First-principles data

Within GGA-PBEsol, randomly distributed Pt_W substitutional defects in W (tungsten) in Im-3m (3.0 defects per 100 lattice sites) is found to have a shortest Pt–Pt distance of 2.88 Å, a shortest Pt–W distance of 2.68 Å and a shortest W–W distance of 2.64 Å.
Within GGA-PBEsol, randomly placed Pt atoms on Cu sites in Cu in Fm-3m (2.9 per 100 lattice sites) is found to have a shortest Pt–Pt distance of 2.66 Å, a shortest Pt–Cu distance of 2.52 Å and a shortest Cu–Cu distance of 2.45 Å.